Simulation summary

DFT (PBEsol) predicts that B2 C1 Cu2 La1 in I4/mmm, no. 139 (in the LaIr2B2C lattice) has a DOS within ~0.2 eV of EF of 0.452 states/eV per atom, a direction-averaged ωp of 4.808 eV, a Drude plasma frequency for light polarized in the basal plane of 4.835 eV, a ħω_p,c of 4.754 eV, a direction-averaged resistivity scaling figure of merit (ρ0λ) of 11.46 10⁻¹⁶ Ω m² and a basal-plane resistivity scaling figure of merit (ρ0λ) of 11.45 10⁻¹⁶ Ω m².
WC predicts that Nb1 Si1 in Fm-3m, no. 225 has a DOS within ~0.2 eV of EF of 0.711 states/eV per atom and a mean Fermi velocity ⟨vF⟩ of 5.271 10⁵ m/s.
SCAN+rVV10 predicts that Heusler Co2MnSb (under an applied pressure of 3 GPa) has a DOS within ~0.2 eV of EF of 0.191 states/eV per atom, a mean Fermi velocity ⟨vF⟩ of 8.341 10⁵ m/s, a spin polarisation in the vicinity of the Fermi level of 99.93 % and a maximum local spin moment of 3.599 Bohr magnetons.
SG4 predicts that Al1 Co4 Nb1 in F-43m, no. 216 ([001] axis strained uniaxially by -1.5%) has a DOS within ~0.2 eV of EF of 1.220 states/eV per atom, an E(ε) − E(0) of 1.954 meV/atom and a uniaxial stress σ (positive in tension) of -3.420 GPa.
HSE06 hybrid DFT predicts that CaRh2O6 in P-31m has a DOS within ~0.2 eV of EF of 0.335 states/eV per atom, a spin polarisation in the vicinity of the Fermi level of -100 % and a maximum local spin moment of 0.865 Bohr magnetons.
r2SCAN meta-GGA predicts that Al3 Ni1 in C2/m, no. 12 has a DOS within ~0.2 eV of EF of 0.452 states/eV per atom and a mean Fermi velocity ⟨vF⟩ of 6.703 10⁵ m/s.
r2SCAN+rVV10 predicts that Al5 Ge3 Sr2 in P-4m2, no. 115 (remark: doubtful) has a DOS within ~0.2 eV of EF of 0.361 states/eV per atom.
HSE06 hybrid DFT gives C1 Ir1 V2 in R3m, no. 160 ([11-20] axis strained uniaxially by -0.5%) a DOS within ~0.2 eV of EF of 0.244 states/eV per atom, a mean Fermi velocity ⟨vF⟩ of 5.104 10⁵ m/s, an E(ε) − E(0) of 0.415 meV/atom and a uniaxial stress σ (positive in tension) of -2.396 GPa.
DFT (PBEsol) gives Au1 Ba2 Mg1 in P3m1, no. 156 a DOS within ~0.2 eV of EF of 1.109 states/eV per atom, a Hill shear modulus of 6.38 GPa, a polycrystalline Young's modulus (Hill) of 16.62 GPa, an elastic modulus C11 of 24.90 GPa, an elastic modulus C12 of 10.64 GPa and an elastic modulus C13 of 7.64 GPa.
optB88-vdW predicts that Cu1 Ir3 in Cmmm, no. 65 ([100] axis strained uniaxially by +2.4%) has a DOS within ~0.2 eV of EF of 1.620 states/eV per atom, a mean Fermi velocity ⟨vF⟩ of 2.969 10⁵ m/s, an E(ε) − E(0) of 7.208 meV/atom and a uniaxial stress σ (positive in tension) of 6.421 GPa.
DFT (PBEsol) gives Au2SnSb in R-3m (+0.75% biaxial strain in the (11-20) plane) a DOS within ~0.2 eV of EF of 0.465 states/eV per atom, a mean Fermi velocity ⟨vF⟩ of 10.09 10⁵ m/s, an E(ε) − E(0) of 0.838 meV/atom and an average in-plane stress (σxx + σyy)/2 (tensile > 0) of 0.684 GPa.
HSE06 hybrid DFT predicts that Hf1 Mo1 Ta1 W1 in P4mm, no. 99 has a DOS within ~0.2 eV of EF of 0.975 states/eV per atom and a mean Fermi velocity ⟨vF⟩ of 5.502 10⁵ m/s.
r2SCAN+rVV10 gives Al5 Cu1 Y1 in P4/mmm, no. 123 a DOS within ~0.2 eV of EF of 0.299 states/eV per atom.
BEEF-vdW gives Ge2 Hg1 Pd1 Y1 in I-4m2, no. 119 (in the YPdZnGe2 lattice) a DOS within ~0.2 eV of EF of 0.228 states/eV per atom.
optB88-vdW predicts that Cu1 La1 Pd1 Zn1 in R3m, no. 160 has a DOS within ~0.2 eV of EF of 0.578 states/eV per atom and a mean Fermi velocity ⟨vF⟩ of 5.187 10⁵ m/s.
r2SCAN meta-GGA predicts that Cu1 Ni1 Zr4 in Cmmm, no. 65 (in the Zr4PdCu lattice) has a DOS within ~0.2 eV of EF of 0.809 states/eV per atom.